Relaxed structures from a DFT study of Zn on Ga's site at the threading mixed (a+c) dislocation in GaN (P63mc)

They can include metastable forms and reference structures, such as a clean host or a free molecule. Learned potentials proposed many of the starting structures, and made any amorphous part.

The defect in the dipole's cell (Ga335N336Zn, net moment 1 μB), relaxed in r2SCAN:
672
Lattice="19.2073 -19.3712 2.4399 18.9034 19.3712 -3.2153 0 0 10.3674" pbc="T T T"
N 21.711 9.215 -1.772
N 16.958 11.994 -1.846
N 23.339 11.995 -1.788
N 15.489 14.845 -1.762
N 20.173 11.984 -1.746
N 18.735 14.768 -1.636
N 21.926 14.762 -1.625
Ga 28.041 7.451 -1.511
Ga 13.681 10.165 -1.545
Ga 15.297 7.29 -1.376
Ga 26.451 10.164 -1.373
N 20.633 17.535 -1.416
N 17.456 17.57 -1.416
Ga 16.896 10.117 -1.263
Ga 15.348 12.95 -1.289
Ga 24.912 7.426 -1.203
Ga 23.3 10.159 -1.177
Ga 24.94 12.916 -1.182
Ga 26.618 4.72 -1.133
Ga 18.549 7.349 -1.137
Ga 21.758 7.388 -1.084
Ga 20.117 10.132 -1.141
Ga 18.579 12.898 -1.111
Ga 21.777 12.906 -1.08
Ga 17.162 15.697 -0.972
Ga 20.335 4.612 -0.915
Ga 23.51 4.648 -0.943
Ga 20.365 15.671 -0.922
Ga 28.59 2.096 -0.805
Ga 25.456 1.916 -0.707
Ga 19.087 18.45 -0.695
Ga 35.34 0.977 -0.614
Ga 32.209 1.272 -0.613
Ga 19.141 1.822 -0.628
Ga 22.301 1.865 -0.64
Ga 30.319 -0.493 -0.503
Ga 27.344 -0.793 -0.363
N 32.569 4.786 -0.376
Ga 24.215 -0.889 -0.342
N 7.081 4.641 -0.277
Ga 12.851 0.537 -0.126
Ga 34.171 3.789 -0.113
N 10.355 4.574 -0.109
N 8.863 7.396 -0.061
Ga 9.883 0.84 0.033
Ga 6.734 0.911 0.044
Ga 29.414 -3.461 0.121
Ga 3.57 0.918 0.059
N 10.529 10.208 0.101
N 12.121 7.322 0.225
N 31.369 -4.317 0.268
Ga 16.792 -3.8 0.313
Ga 5.445 3.695 0.267
Ga 8.655 3.663 0.334
N 29.553 4.802 0.261
N 13.721 4.405 0.408
N 27.98 7.473 0.429
N 13.731 10.167 0.43
Ga 7.211 6.469 0.455
Ga 11.928 3.574 0.561
Ga 10.429 6.412 0.643
N 15.332 7.278 0.597
N 26.406 10.185 0.572
Ga 31.299 -6.281 0.736
N 12.203 -4.771 0.723
Ga 31.189 4.085 0.71
N 24.891 7.42 0.742
N 16.921 10.12 0.703
N 15.387 12.966 0.683
Ga 15.398 -6.587 0.83
N 26.592 4.693 0.809
N 18.567 7.329 0.827
N 20.117 10.134 0.816
N 23.279 10.168 0.773
N 18.579 12.916 0.85
N 24.896 12.947 0.767
N 10.643 -7.436 0.882
N 17.13 4.502 0.928
Ga 29.606 6.608 0.88
N 21.76 7.375 0.87
Ga 12.084 9.201 0.874
N 21.753 12.928 0.874
N 33.487 -1.647 1.03
N 20.363 4.58 1.045
N 23.522 4.623 1.008
Ga 13.675 6.286 1.023
N 17.154 15.726 0.993
N 20.333 15.704 1.034
N 28.646 2.015 1.146
Ga 28.018 9.276 1.058
Ga 13.722 12.022 1.1
N 7.551 -7.386 1.235
Ga 13.845 -4.063 1.183
Ga 15.284 9.165 1.2
Ga 12.276 -6.583 1.332
N 9.226 -4.665 1.266
Ga 33.131 -3.523 1.283
N 35.36 1.029 1.346
N 32.241 1.348 1.327
N 19.169 1.778 1.332
N 22.333 1.833 1.317
N 25.493 1.878 1.252
Ga 26.501 6.536 1.31
Ga 24.879 9.251 1.341
N 19.047 18.493 1.259
N 30.301 -0.512 1.42
N 16.012 1.635 1.351
Ga 28.193 3.842 1.4
Ga 16.955 6.396 1.408
Ga 18.514 9.196 1.412
Ga 16.944 11.975 1.372
Ga 23.342 11.992 1.445
Ga 10.692 -9.239 1.497
N 6.161 -4.607 1.499
Ga 20.191 6.449 1.55
Ga 23.371 6.48 1.517
Ga 21.718 9.225 1.458
Ga 20.163 11.975 1.481
Ga 15.494 14.794 1.45
N 11.202 -1.986 1.563
N 24.241 -0.925 1.613
N 27.365 -0.839 1.584
Ga 15.605 3.507 1.587
Ga 18.719 14.742 1.587
Ga 21.91 14.746 1.604
N 8.059 -1.85 1.686
N 14.764 -1.367 1.702
N 17.904 -1.06 1.718
N 21.082 -0.967 1.652
Ga 18.811 3.65 1.742
Ga 25.136 3.736 1.674
Ga 9.164 -6.504 1.779
Ga 10.831 -3.823 1.848
N 4.897 -1.832 1.767
Ga 35.144 -0.854 1.768
N 12.834 0.567 1.804
Ga 21.998 3.697 1.764
N 34.144 3.87 1.821
Ga 17.438 17.535 1.81
Ga 20.607 17.512 1.811
N 23.028 -3.713 1.927
N 26.229 -3.673 1.949
Ga 32.115 -0.574 1.892
N 19.872 -3.752 2.012
N 3.596 0.942 2.014
N 6.758 0.939 1.998
N 9.898 0.881 1.985
Ga 23.97 0.95 2.031
Ga 27.153 1.044 1.971
Ga 30.362 1.488 2.019
N 23.071 -14.725 2.127
Ga 7.767 -3.709 2.136
N 29.457 -3.525 2.052
Ga 17.671 0.828 2.1
Ga 20.807 0.908 2.07
Ga 33.853 2.017 2.134
N 19.902 -14.72 2.196
N 21.624 -6.489 2.18
N 24.818 -6.461 2.154
N 16.771 -3.884 2.25
Ga 14.655 0.575 2.248
N 5.47 3.719 2.225
N 21.631 -11.98 2.27
N 24.829 -11.969 2.252
N 23.271 -9.226 2.255
N 26.49 -9.198 2.314
N 28.064 -6.402 2.301
Ga 4.633 -3.692 2.261
Ga 25.879 -1.79 2.349
Ga 29.045 -1.643 2.305
N 8.686 3.698 2.297
N 16.785 -14.654 2.389
N 18.476 -11.967 2.433
N 20.094 -9.247 2.356
N 18.474 -6.539 2.367
Ga 19.556 -1.886 2.431
Ga 22.716 -1.841 2.367
Ga 12.88 -1.402 2.405
Ga 9.707 -1.004 2.387
N 7.233 6.486 2.415
Ga 19.61 -18.452 2.538
Ga 16.393 -2.037 2.529
Ga 3.349 -0.924 2.499
Ga 6.522 -0.931 2.456
N 11.961 3.595 2.519
N 31.064 3.761 2.525
N 16.938 -9.256 2.617
Ga 24.663 -4.585 2.643
N 10.465 6.429 2.61
Ga 21.477 -15.684 2.73
N 31.37 -6.312 2.726
Ga 21.49 -4.624 2.678
Ga 27.926 -4.497 2.734
Ga 11.565 1.698 2.716
Ga 2.047 1.846 2.742
Ga 5.214 1.85 2.717
Ga 8.386 1.817 2.728
Ga 18.339 -15.675 2.845
N 15.336 -11.934 2.752
Ga 23.239 -7.372 2.833
N 15.34 -6.56 2.769
N 29.544 6.542 2.818
N 12.12 9.195 2.846
Ga 20.064 -12.919 2.943
Ga 23.225 -12.908 2.854
Ga 21.698 -10.154 2.935
Ga 24.877 -10.125 2.907
Ga 20.09 -7.411 2.945
Ga 26.446 -7.325 2.884
Ga 18.388 -4.685 2.852
Ga 7.1 4.613 2.945
Ga 32.672 4.685 2.871
Ga 28.087 -10.112 3.035
N 13.787 -9.239 3.009
N 13.727 -3.78 3.001
N 13.736 6.295 3.002
N 27.969 9.245 2.999
Ga 18.553 -10.162 3.117
Ga 29.683 -7.274 3.14
Ga 10.361 4.53 3.104
N 13.729 12.054 3.066
Ga 16.94 -12.883 3.18
N 12.203 -11.893 3.198
Ga 16.969 -7.44 3.232
N 33.172 -3.531 3.247
Ga 8.85 7.378 3.155
N 15.312 9.166 3.172
N 12.214 -6.527 3.271
Ga 15.318 -4.721 3.325
N 28.096 3.744 3.339
N 26.447 6.489 3.254
N 24.851 9.233 3.287
Ga 10.487 10.189 3.315
N 16.959 11.993 3.338
Ga 15.414 -10.142 3.446
N 10.636 -9.206 3.438
N 16.981 6.376 3.374
Ga 12.081 7.296 3.435
N 18.527 9.193 3.374
N 21.712 9.214 3.412
N 20.173 11.984 3.438
N 23.339 11.995 3.395
N 15.482 14.844 3.425
Ga 31.547 -4.533 3.49
N 15.541 3.518 3.525
Ga 29.697 4.748 3.507
N 20.181 6.425 3.507
N 23.338 6.448 3.468
N 18.734 14.767 3.549
Ga 13.831 -12.799 3.595
N 25.07 3.68 3.621
Ga 13.761 4.417 3.646
N 21.926 14.762 3.559
Ga 13.84 -7.444 3.668
N 9.105 -6.463 3.722
N 35.111 -0.819 3.723
N 18.769 3.619 3.701
N 21.947 3.654 3.718
Ga 28.041 7.451 3.672
Ga 13.683 10.155 3.651
N 10.736 -3.739 3.784
N 32.093 -0.576 3.829
Ga 15.299 7.287 3.81
Ga 26.451 10.164 3.811
N 20.632 17.535 3.768
N 17.455 17.569 3.769
Ga 12.266 -10.105 3.867
N 27.089 0.976 3.931
Ga 16.897 10.116 3.922
Ga 15.344 12.942 3.9
Ga 12.35 -4.727 3.969
N 17.622 0.787 4.05
N 20.753 0.859 4.024
N 23.907 0.895 3.987
N 30.293 1.352 3.956
Ga 18.549 7.349 4.048
Ga 24.913 7.425 3.98
Ga 20.117 10.132 4.043
Ga 23.301 10.159 4.007
Ga 24.94 12.916 4.002
Ga 10.708 -7.416 4.126
N 7.702 -3.659 4.082
N 33.844 2.092 4.083
Ga 17.085 4.553 4.142
Ga 26.619 4.718 4.051
Ga 21.758 7.387 4.099
Ga 18.579 12.897 4.076
Ga 21.778 12.906 4.104
N 4.583 -3.653 4.212
N 14.618 0.547 4.181
Ga 23.511 4.647 4.241
Ga 17.164 15.697 4.221
N 22.664 -1.893 4.322
N 25.831 -1.849 4.303
N 28.979 -1.769 4.263
Ga 33.472 -1.733 4.26
N 12.826 -1.328 4.341
N 9.648 -0.952 4.346
Ga 20.336 4.611 4.269
Ga 20.365 15.671 4.263
N 19.504 -1.94 4.386
N 6.465 -0.885 4.412
Ga 28.593 2.089 4.381
N 19.633 -18.422 4.494
Ga 7.577 -7.386 4.476
Ga 9.255 -4.691 4.51
N 16.389 -2.115 4.48
N 3.3 -0.883 4.453
Ga 22.302 1.864 4.543
Ga 25.459 1.912 4.477
Ga 19.087 18.451 4.49
N 21.439 -4.665 4.63
N 24.635 -4.622 4.602
Ga 35.339 0.974 4.569
Ga 32.205 1.261 4.572
Ga 15.988 1.71 4.573
Ga 19.142 1.821 4.556
N 21.495 -15.662 4.684
Ga 6.155 -4.623 4.735
N 27.915 -4.552 4.708
Ga 30.316 -0.519 4.678
N 11.502 1.782 4.674
N 1.999 1.887 4.696
N 5.17 1.89 4.672
N 8.346 1.865 4.685
N 18.344 -15.643 4.794
N 23.233 -12.892 4.808
N 23.217 -7.389 4.788
N 26.446 -7.345 4.848
N 18.311 -4.742 4.797
Ga 11.15 -2.073 4.796
Ga 24.218 -0.89 4.842
Ga 27.359 -0.812 4.815
N 32.568 4.785 4.807
N 20.056 -12.902 4.893
N 21.683 -10.152 4.886
N 24.881 -10.124 4.865
N 20.044 -7.431 4.892
Ga 8.028 -1.884 4.913
Ga 14.736 -1.285 4.94
Ga 17.884 -0.998 4.94
Ga 21.058 -0.928 4.879
N 7.08 4.639 4.907
N 28.109 -10.116 5
Ga 4.87 -1.854 4.995
N 16.911 -12.86 5.121
N 18.518 -10.162 5.061
N 29.716 -7.298 5.108
Ga 12.851 0.537 5.058
Ga 34.169 3.786 5.07
N 10.355 4.573 5.075
N 8.86 7.391 5.122
N 16.9 -7.471 5.174
Ga 19.86 -3.712 5.244
Ga 23.007 -3.679 5.154
Ga 26.209 -3.636 5.167
Ga 9.883 0.84 5.217
Ga 3.57 0.918 5.243
Ga 6.734 0.911 5.228
Ga 18.097 -17.506 5.255
N 15.201 -4.813 5.263
N 10.516 10.194 5.286
Ga 19.954 -14.756 5.431
Ga 23.107 -14.752 5.356
N 15.358 -10.159 5.387
Ga 21.623 -6.463 5.412
Ga 24.8 -6.433 5.381
N 31.316 -4.418 5.372
Ga 29.471 -3.556 5.379
N 29.552 4.803 5.445
N 12.12 7.32 5.409
N 13.763 -12.842 5.535
Ga 21.661 -11.991 5.503
Ga 24.839 -11.978 5.477
Ga 23.276 -9.216 5.485
Ga 26.474 -9.193 5.535
Ga 28.024 -6.383 5.518
Ga 16.792 -3.8 5.497
Ga 5.445 3.694 5.451
Ga 8.655 3.663 5.518
Ga 16.86 -14.706 5.63
Ga 20.12 -9.239 5.593
N 13.765 -7.479 5.608
Ga 18.496 -6.511 5.608
N 13.723 4.404 5.593
Ga 7.21 6.467 5.639
N 27.979 7.473 5.612
N 13.726 10.173 5.621
Ga 18.528 -11.986 5.672
Ga 11.929 3.574 5.745
N 12.203 -10.135 5.807
Ga 10.428 6.412 5.827
N 15.331 7.28 5.782
N 26.405 10.185 5.755
Ga 16.985 -9.267 5.859
N 12.203 -4.771 5.907
Ga 31.189 4.087 5.894
N 24.89 7.42 5.926
N 16.918 10.123 5.887
N 15.372 12.969 5.864
Ga 15.401 -11.972 5.994
Ga 15.398 -6.587 6.014
Ga 31.273 -6.33 5.961
N 26.592 4.693 5.993
N 18.566 7.33 6.011
N 20.116 10.135 6
N 23.278 10.168 5.957
N 18.573 12.916 6.034
N 24.895 12.947 5.95
N 10.643 -7.436 6.065
N 17.129 4.503 6.112
Ga 29.606 6.609 6.064
N 21.76 7.375 6.053
Ga 12.082 9.204 6.055
N 21.751 12.928 6.057
N 33.481 -1.67 6.225
N 20.362 4.581 6.229
N 23.522 4.624 6.192
Ga 13.675 6.287 6.207
Ga 28.018 9.276 6.242
N 17.139 15.725 6.179
N 20.328 15.703 6.219
Ga 13.844 -9.269 6.253
N 28.646 2.015 6.33
Ga 13.675 12.067 6.264
Ga 12.272 -11.931 6.442
N 7.551 -7.386 6.419
Ga 13.845 -4.063 6.366
N 25.492 1.879 6.435
Ga 15.277 9.173 6.382
N 19.045 18.492 6.444
Ga 12.276 -6.584 6.515
N 9.226 -4.665 6.45
Ga 33.143 -3.542 6.54
N 35.358 1.027 6.527
N 32.239 1.339 6.51
N 16.012 1.635 6.535
N 19.169 1.778 6.515
N 22.332 1.833 6.5
Ga 26.501 6.536 6.493
Ga 24.879 9.251 6.524
N 30.291 -0.525 6.603
Ga 28.193 3.842 6.583
Ga 16.953 6.398 6.591
Ga 18.511 9.199 6.596
Ga 21.717 9.225 6.642
Ga 16.93 11.982 6.553
Ga 23.341 11.993 6.629
Ga 15.447 14.8 6.634
Ga 10.692 -9.239 6.68
N 6.161 -4.607 6.683
N 11.202 -1.985 6.747
Ga 20.19 6.45 6.733
Ga 23.371 6.48 6.701
Ga 20.158 11.976 6.664
N 21.08 -0.967 6.835
N 24.238 -0.924 6.797
N 27.36 -0.841 6.763
Ga 15.603 3.509 6.769
Ga 18.708 14.744 6.77
Ga 21.906 14.746 6.788
N 8.059 -1.85 6.87
N 14.764 -1.367 6.886
N 17.903 -1.059 6.902
Ga 18.81 3.65 6.926
Ga 21.997 3.698 6.947
Ga 25.135 3.736 6.857
Ga 9.164 -6.504 6.962
Ga 10.831 -3.823 7.032
N 4.897 -1.832 6.95
Ga 35.146 -0.854 6.957
N 12.833 0.568 6.987
N 34.143 3.868 7.003
Ga 17.431 17.534 6.992
Ga 20.605 17.512 6.995
N 23.023 -3.713 7.11
N 26.215 -3.674 7.127
Ga 32.106 -0.579 7.079
N 18.048 -17.458 7.208
N 19.87 -3.752 7.196
N 3.595 0.942 7.198
N 6.758 0.939 7.182
N 9.898 0.882 7.169
Ga 23.968 0.951 7.215
Ga 27.15 1.042 7.15
Ga 30.358 1.481 7.199
N 23.07 -14.726 7.311
N 24.814 -6.462 7.339
Ga 7.767 -3.709 7.319
N 29.428 -3.525 7.303
Ga 17.67 0.828 7.284
Ga 20.806 0.909 7.254
Ga 33.851 2.015 7.318
N 19.901 -14.721 7.38
N 24.828 -11.97 7.435
N 23.269 -9.227 7.439
N 21.622 -6.489 7.363
N 16.77 -3.884 7.433
Ga 4.633 -3.692 7.445
Ga 14.655 0.576 7.432
N 5.471 3.719 7.409
N 21.631 -11.981 7.454
N 20.093 -9.248 7.54
N 26.486 -9.201 7.497
N 28.053 -6.404 7.483
Ga 25.874 -1.791 7.529
Ga 29.024 -1.651 7.495
N 8.686 3.699 7.481
N 16.784 -14.655 7.573
N 18.476 -11.968 7.617
N 18.473 -6.539 7.551
Ga 19.554 -1.885 7.615
Ga 22.713 -1.841 7.551
Ga 12.88 -1.402 7.589
Ga 9.707 -1.004 7.57
Ga 6.522 -0.931 7.64
N 7.234 6.489 7.599
Ga 19.61 -18.452 7.722
Ga 16.392 -2.037 7.713
Ga 3.349 -0.924 7.683
N 11.961 3.596 7.703
N 31.066 3.764 7.707
N 16.937 -9.256 7.801
Ga 24.655 -4.586 7.825
N 10.465 6.431 7.794
Ga 21.477 -15.685 7.914
N 15.336 -11.935 7.936
N 31.327 -6.343 7.908
Ga 21.487 -4.624 7.861
Ga 27.892 -4.497 7.919
Ga 11.564 1.699 7.9
Ga 2.047 1.846 7.926
Ga 8.386 1.817 7.912
Ga 5.214 1.85 7.901
Ga 18.338 -15.676 8.028
Ga 23.224 -12.908 8.038
Ga 23.237 -7.373 8.017
N 15.34 -6.56 7.952
Ga 18.387 -4.685 8.036
N 29.544 6.543 8.002
N 12.118 9.2 8.03
Ga 20.063 -12.919 8.127
Ga 21.697 -10.154 8.119
Ga 24.874 -10.126 8.091
Ga 20.088 -7.411 8.129
Ga 26.443 -7.328 8.067
Ga 7.101 4.614 8.128
Ga 32.673 4.686 8.055
Ga 28.082 -10.118 8.219
N 13.787 -9.239 8.193
N 13.726 -3.78 8.184
N 13.735 6.298 8.185
N 27.969 9.245 8.183
N 13.726 12.07 8.247
Ga 18.553 -10.163 8.301
Ga 29.683 -7.28 8.323
Ga 10.36 4.532 8.287
Ga 8.852 7.382 8.339
Ga 16.94 -12.884 8.363
N 12.203 -11.893 8.382
Ga 16.968 -7.44 8.415
Zn 31.213 -4.36 8.404
N 26.446 6.491 8.437
N 15.31 9.171 8.355
N 12.214 -6.527 8.455
Ga 15.317 -4.721 8.509
N 33.122 -3.512 8.505
N 28.095 3.748 8.521
N 24.851 9.234 8.471
Ga 10.493 10.202 8.497
Ga 15.414 -10.142 8.63
N 10.636 -9.206 8.622
N 16.979 6.378 8.557
Ga 12.08 7.3 8.618
N 18.526 9.194 8.557
N 15.539 3.519 8.707
Ga 29.698 4.748 8.69
N 20.18 6.426 8.69
N 23.337 6.448 8.651
Ga 13.831 -12.8 8.779
N 25.069 3.682 8.804
Ga 13.759 4.418 8.829
Ga 13.84 -7.444 8.852
N 9.104 -6.463 8.905
N 35.113 -0.809 8.905
N 18.768 3.619 8.884
N 21.947 3.654 8.901
N 10.735 -3.739 8.967
N 32.09 -0.557 9.011
Ga 12.265 -10.105 9.051
N 27.085 0.982 9.112
N 30.291 1.368 9.138
Ga 12.35 -4.727 9.153
N 17.621 0.787 9.233
N 20.752 0.859 9.207
N 23.906 0.897 9.171
Ga 10.708 -7.416 9.31
N 7.701 -3.659 9.265
N 33.848 2.098 9.266
Ga 17.084 4.554 9.324
N 4.581 -3.653 9.396
Ga 33.465 -1.728 9.432
N 14.618 0.548 9.365
N 22.663 -1.893 9.505
N 25.829 -1.845 9.486
N 28.971 -1.727 9.456
N 12.825 -1.328 9.525
N 9.647 -0.952 9.53
N 19.503 -1.94 9.57
N 3.299 -0.883 9.637
N 6.464 -0.884 9.595
N 19.632 -18.422 9.677
Ga 7.576 -7.385 9.66
Ga 9.255 -4.691 9.694
N 16.389 -2.115 9.663
N 21.438 -4.665 9.813
N 24.632 -4.621 9.785
Ga 15.988 1.711 9.757
N 21.495 -15.661 9.867
Ga 6.154 -4.623 9.918
N 27.901 -4.545 9.889
N 11.501 1.782 9.858
N 1.999 1.887 9.879
N 5.17 1.89 9.855
N 8.346 1.865 9.869
N 18.344 -15.643 9.978
N 23.234 -12.891 9.992
N 24.882 -10.121 10.049
N 23.218 -7.388 9.972
N 26.452 -7.339 10.033
N 18.311 -4.742 9.981
Ga 11.15 -2.073 9.98
N 20.056 -12.902 10.077
N 21.683 -10.152 10.07
N 20.044 -7.431 10.076
Ga 8.027 -1.884 10.096
Ga 14.736 -1.285 10.123
Ga 17.884 -0.998 10.123
Ga 21.057 -0.928 10.062
N 18.518 -10.162 10.245
N 28.112 -10.109 10.187
Ga 4.869 -1.855 10.179
N 16.911 -12.861 10.305
N 29.727 -7.274 10.306
Ga 23.004 -3.679 10.339
Ga 18.096 -17.506 10.439
N 16.9 -7.471 10.358
N 15.201 -4.812 10.447
Ga 19.859 -3.712 10.428
Ga 26.198 -3.63 10.356
Ga 23.107 -14.752 10.54
Ga 19.954 -14.756 10.615
N 15.358 -10.159 10.571
Ga 21.623 -6.463 10.595
Ga 24.802 -6.432 10.564
N 13.764 -12.842 10.718
Ga 21.662 -11.991 10.687
Ga 24.84 -11.976 10.661
Ga 23.277 -9.216 10.669
Ga 26.476 -9.188 10.719
Ga 28.029 -6.37 10.702
Ga 16.859 -14.707 10.813
Ga 20.121 -9.239 10.776
N 13.765 -7.479 10.792
Ga 18.496 -6.511 10.792
Ga 18.527 -11.987 10.856
N 12.203 -10.135 10.99
Ga 16.985 -9.267 11.042
Ga 15.402 -11.972 11.178
Ga 13.844 -9.269 11.437
Ga 12.273 -11.931 11.625
N 18.049 -17.455 12.392
